Gd2CI [P63/mmc] was studied in r²SCAN, where its colour CIELAB (L*) equals 57, its colour CIELAB (a*) equals 3, its colour CIELAB (b*) equals -9 and its colour CIELAB (C*) equals 10.
NbTcSi [P-62m, #189] was studied in r²SCAN, where its colour CIELAB (L*) equals 80, its colour CIELAB (a*) equals 2, its colour CIELAB (b*) equals 0.00 and its colour CIELAB (C*) equals 2.
Sr3Au4 [Immm, #71] was studied in r²SCAN, where its colour CIELAB (L*) equals 73, its colour CIELAB (a*) equals 1, its colour CIELAB (b*) equals -5 and its colour CIELAB (C*) equals 5.
La2MgPt4Si3 [P-4m2] was studied in r²SCAN, where its colour CIELAB (L*) equals 72, its colour CIELAB (a*) equals 4, its colour CIELAB (b*) equals 2 and its colour CIELAB (C*) equals 5.
Within r²SCAN+rVV10, Fr5Pt3N3 [P-62m, #189] is found to have a colour CIELAB (L*) of 65, a colour CIELAB (a*) of 0.00, a colour CIELAB (b*) of 2 and a colour CIELAB (C*) of 2.
Sc2SbTe [P63/mmc] was studied in r²SCAN+rVV10, where its colour CIELAB (L*) equals 65, its colour CIELAB (a*) equals 2, its colour CIELAB (b*) equals -3 and its colour CIELAB (C*) equals 4.
Within r²SCAN+rVV10, Y6Bi2SbSe3 [C2/m, #12] is found to have a colour CIELAB (L*) of 61, a colour CIELAB (a*) of 3, a colour CIELAB (b*) of -8 and a colour CIELAB (C*) of 9.
Within r²SCAN, Zr4MnRu3 [P4/mmm, #123] is found to have a colour CIELAB (L*) of 77, a colour CIELAB (a*) of 0.00, a colour CIELAB (b*) of 3 and a colour CIELAB (C*) of 3.
Cu3AsSe2S2 [C2, #5] was studied in r²SCAN, where its colour CIELAB (L*) equals 63, its colour CIELAB (a*) equals 1, its colour CIELAB (b*) equals -5 and its colour CIELAB (C*) equals 5.
Au4Zn3In [Pmma, #51] was studied in r²SCAN, where its colour CIELAB (L*) equals 90, its colour CIELAB (a*) equals 0.00, its colour CIELAB (b*) equals -2 and its colour CIELAB (C*) equals 2.
LaPd7Cu5 [Imm2] was studied in r²SCAN, where its colour CIELAB (L*) equals 79, its colour CIELAB (a*) equals 1, its colour CIELAB (b*) equals 2 and its colour CIELAB (C*) equals 3.
C15 YIr2 [Fd-3m] was studied in r²SCAN, where its colour CIELAB (L*) equals 85, its colour CIELAB (a*) equals 2, its colour CIELAB (b*) equals 0.00 and its colour CIELAB (C*) equals 2.
Within r²SCAN, RaAgO2 [P4/mmm, #123] is found to have a colour CIELAB (L*) of 55, a colour CIELAB (a*) of 21, a colour CIELAB (b*) of 22 and a colour CIELAB (C*) of 30.
Within r²SCAN, Mg3AgZn [Pmmn] is found to have a colour CIELAB (L*) of 92, a colour CIELAB (a*) of -2, a colour CIELAB (b*) of 0.00 and a colour CIELAB (C*) of 2.
Pd3VSe4 [P-43m] was studied in r²SCAN+rVV10, where its colour CIELAB (L*) equals 61, its colour CIELAB (a*) equals 18, its colour CIELAB (b*) equals -5 and its colour CIELAB (C*) equals 19.
Ba3SrZn8 [P3m1, #156] was studied in r²SCAN, where its colour CIELAB (L*) equals 81, its colour CIELAB (a*) equals -2, its colour CIELAB (b*) equals 0.00 and its colour CIELAB (C*) equals 2.
TeSeF [P-1, #2] was studied in r²SCAN+rVV10, where its colour CIELAB (L*) equals 69, its colour CIELAB (a*) equals 0.00, its colour CIELAB (b*) equals 1 and its colour CIELAB (C*) equals 1.
Within r²SCAN, Ba2YSnO6 [Fm-3m, #225] is found to have a colour CIELAB (L*) of 31, a colour CIELAB (a*) of -2, a colour CIELAB (b*) of -9 and a colour CIELAB (C*) of 9.
Within r²SCAN, Mg3HfRh4 [P4/mmm, #123] is found to have a colour CIELAB (L*) of 80, a colour CIELAB (a*) of 0.00, a colour CIELAB (b*) of 6 and a colour CIELAB (C*) of 6.
Within r²SCAN, NbFe4Au [F-43m, #216] is found to have a colour CIELAB (L*) of 81, a colour CIELAB (a*) of -5, a colour CIELAB (b*) of 7 and a colour CIELAB (C*) of 8.
Ti3Nb3Si2 [R32] was studied in r²SCAN, where its colour CIELAB (L*) equals 80, its colour CIELAB (a*) equals -1, its colour CIELAB (b*) equals 6 and its colour CIELAB (C*) equals 6.
Within r²SCAN, Y2Ir3PdSi4 [P-4m2, #115] is found to have a colour CIELAB (L*) of 77, a colour CIELAB (a*) of 0.00, a colour CIELAB (b*) of 11 and a colour CIELAB (C*) of 11.
Within r²SCAN, LaNi3 [R-3m, #166] is found to have a colour CIELAB (L*) of 78, a colour CIELAB (a*) of 2, a colour CIELAB (b*) of -1 and a colour CIELAB (C*) of 3.
Within r²SCAN, GdFe2Ge2 [I4/mmm] is found to have a colour CIELAB (L*) of 74, a colour CIELAB (a*) of 1, a colour CIELAB (b*) of 7 and a colour CIELAB (C*) of 7.
ScZr2As2 [P4/mbm, #127] was studied in r²SCAN, where its colour CIELAB (L*) equals 73, its colour CIELAB (a*) equals 0.00, its colour CIELAB (b*) equals 3 and its colour CIELAB (C*) equals 3.
Rh8In [I4/mmm] was studied in r²SCAN, where its colour CIELAB (L*) equals 89, its colour CIELAB (a*) equals 1, its colour CIELAB (b*) equals 1 and its colour CIELAB (C*) equals 2.
Within r²SCAN, SrCaPtGa [Amm2, #38] is found to have a colour CIELAB (L*) of 75, a colour CIELAB (a*) of 2, a colour CIELAB (b*) of 3 and a colour CIELAB (C*) of 4.
Within r²SCAN, Ba3Ag2Zn3 [Cmcm] is found to have a colour CIELAB (L*) of 84, a colour CIELAB (a*) of 1, a colour CIELAB (b*) of 5 and a colour CIELAB (C*) of 5.
Sc3CuGa3 [C2/m] was studied in r²SCAN, where its colour CIELAB (L*) equals 75, its colour CIELAB (a*) equals 0.00, its colour CIELAB (b*) equals 7 and its colour CIELAB (C*) equals 7.
SrTeSe2 [Pm] was studied in r²SCAN+rVV10, where its colour CIELAB (L*) equals 67, its colour CIELAB (a*) equals 0.00, its colour CIELAB (b*) equals -1 and its colour CIELAB (C*) equals 1.
Nb2RuPd6 [C2/m, #12] was studied in r²SCAN, where its colour CIELAB (L*) equals 82, its colour CIELAB (a*) equals 0.00, its colour CIELAB (b*) equals 1 and its colour CIELAB (C*) equals 1.
Ag2TaSe4 [P-42m, #111] was studied in r²SCAN+rVV10, where its colour CIELAB (L*) equals 50, its colour CIELAB (a*) equals 3, its colour CIELAB (b*) equals -15 and its colour CIELAB (C*) equals 16.